HSE06 gives the Li-vacancy pair (LiZn–VIn) in InGaZnO4 (space group P2/m, #10) (with its cations ordered, on the In site with 6 O neighbours at a mean 2.19 Å, net spin 2 μB at charge 0 and 1 μB at charge -1) (remark: the same atoms are lower as another defect; such energies were too low in their lab check) a vertical photoluminescence energy for electron capture at charge 0 of 0.77 eV and a vertical hole photoionization energy of the defect in charge state 0 of 2.24 eV.

PBEsol gives the band of the O-H stretch of OH bonded to Si (2 modes per cell) at the reacting site before the step O-H* + Ru(EtCp)(dmpd) → O-Ru(EtCp)* + Hdmpd (dmpd = 2,4-dimethylpentadienyl) on SiO2(101) (α-cristobalite, 4.9 single silanols/nm²) (1.6 nm² cell) (remark: not checked against measurements; rough, from few k-points) an IR intensity per cell summed over both in-plane directions of 790 km/mol.

harmonic transition-state theory on optB88-vdW//rev-vdW-DF2 gives the reaction CH3C(C)CHC(C)CH3* → CH3C(C)CH* + CH3CC* on Ru(0001) precovered with 3.9 N per nm² (1.02 nm² cell) (remark: the same calculation in rev-vdW-DF2 missed its lab check on clean surfaces' barriers; the layer rearranges into a higher form than its reference, and a lower one may exist; the search may have missed a lower arrangement of the layer) a log10(k1/s⁻¹), forward step, T = 200 °C of -2.4, a log10(k1/s⁻¹), forward step, T = 300 °C of 0.4, a log10(k1/s⁻¹), forward step, T = 400 °C of 2.4 and a log10 of the reverse reaction rate per site in s⁻¹ at unit coverages and 300 °C of 6.3.

rev-vdW-DF2//r2SCAN+rVV10 predicts that the reaction Hf(MeCp)2Me(OMe) → C14H19HfO* + H* (by C-H scission; Hf(MeCp)2Me(OMe) = methoxo(methyl)bis(methylcyclopentadienyl)hafnium) at a full inhibitor layer of ethanol (bound by EtOH → C2H5O* + ½ H2; 6.7 per nm²), less one molecule per cell, on bare W(110) (1.48 nm² cell) (remark: not checked against measurements; the reference layer relaxed to a lower form) has a transition-state energy relative to the separated reactants of 1.69 eV, a ΔE‡ (from the adsorbed state) of 2.27 eV and a TS energy on the inhibited surface relative to that on the uninhibited surface, each at its best site of 4.09 eV.

RPBE on rescaled r2SCAN geometries gives an isolated [111] wire in vacuum, 0.42 nm in diameter, of Mo3Si (space group Pm-3n, #223) (8 atoms per repeat, as Mo6Si2, 300 K, current along the wire) (remark: not checked against measurements; partly reconstructed from the ideal cut) a Sharvin conductance at a Fermi-level offset of -0.2 eV of 0.101 G₀, a Sharvin conductance at a Fermi-level offset of -0.1 eV of 0.0023 G₀, a Sharvin conductance at a Fermi-level offset of +0.1 eV of 0.0043 G₀ and a Sharvin conductance at a Fermi-level offset of +0.2 eV of 0.172 G₀.

HSE06 predicts that W replacing Hf (WHf) in m-HfO2 (charge +1, spin 1/2, about C1 symmetry, nucleus: O with 1 W at 1.91 Å and 2 Hf at 2.15 to 2.19 Å, 1.91 Å from the atom with the most spin) has a local p-channel spin population (PAW-sphere projection) of 0.002 electrons.

B3LYP-D4/C-PCM gives the aqueous cleavage of the Si-C bond of Si(OH)3-CH2OH (a cluster model of a low-k film, as made or after a plasma) by HF (3 further explicit waters, etchant at 1 mol/L, associative path) (remark: this method missed its lab check) a Gibbs free energy increase at 25 °C between the two points that define the ωB97M-V barrier of 169.3 kJ mol⁻¹.

harmonic transition-state theory on optB88-vdW//rev-vdW-DF2 predicts that the reaction Ti(CH3)2* → Ti(CH2)(CH3)* + H* on Si-terminated C49-TiSi2(021) (axes a < c < b) (remark: the same calculation in rev-vdW-DF2 missed its lab check on barriers; a bond is so stretched that an adsorbate may be little more than its pieces; the barrier may be far too high, as the path may not begin at the reactant's lowest pose) has a log10(k1/s⁻¹), forward step, T = 200 °C of 6.8, a log10(k1/s⁻¹), forward step, T = 300 °C of 7.9 and a log10(k1/s⁻¹), forward step, T = 400 °C of 8.7.

r2SCAN-D4//PBE0-D3(BJ) predicts that the gas-phase reaction Mo(OH)5 → Mo(OH)4 + OH (remark: not checked against measurements) has a BDE at 298 K of 372.9 kJ mol⁻¹.

ωB97M-V/SMD//B3LYP-D4 predicts that OH⁻-mediated Si–N bond breaking in the Si(NH2)2(OH)-NHSiH3 cluster model of silicon nitride in water (no further explicit waters, etchant at 1 mol/L, associative path) (remark: this method missed its lab check; with so few waters the separated reactants lie too high, so the etchant seems too reactive) has a relative Gibbs energy of the pre-reactive complex (25 °C, separated reactants as zero) of -29.5 kJ mol⁻¹, a Gibbs free energy of the first transition state (Si-O bond formation and H transfer) relative to the separated reactants at 25 °C of 30.7 kJ mol⁻¹, a free energy ΔG of the reaction intermediate referenced to infinitely separated reactants (adduct, 25 °C) of -10.9 kJ mol⁻¹, a relative Gibbs energy of TS2 (Si-N cleavage and H transfer, 25 °C, separated reactants = 0) of 40.6 kJ mol⁻¹ and a product-complex free energy at 25 °C, referenced to the free reactants of -44.1 kJ mol⁻¹.

r2SCAN gives a N2 molecule at an interstitial site in amorphous InGaZnO with an In:Ga:Zn ratio of 2:1:1 (charge 0, as an N2 molecule, with N bonded to Zn at 2.24 Å, and N bonded to no metal) (remark: a learned potential made the glass) a d_N–N of 1.096 Å, a harmonic wavenumber of the highest localised defect vibration (host immobilised) of 2358 cm-1 and a ⟨q_Bader⟩ of those N atoms of -0.06 e.

scalar-relativistic LDA predicts that a neutral Zn atom interacting with a neutral Br atom in vacuum (lowest electronic state found, classical scattering by the repulsive part of the potential, by centre-of-mass energy) (remark: not checked against measurements) has a diffusion cross-section Q⁽¹⁾ at E = 100 eV of 3.76 Å², a diffusion cross-section Q⁽¹⁾ at E = 300 eV of 2.37 Å², a diffusion cross-section Q⁽¹⁾ at E = 1000 eV of 1.34 Å² and a diffusion cross-section Q⁽¹⁾ at E = 3000 eV of 0.691 Å².